Compound, Case, Functional, Remark, (+1/−1) CTL above the VBM [eV], (+1/−1) CTL below the CBM [eV]
stibnite Sb2S3, "Be incorporated on the Sb sublattice (Be_Sb), Wyckoff position 4c, coordinated by 6 S at an average distance of 2.84 Å", HSE06, not checked against measurements, 0.74, 1.10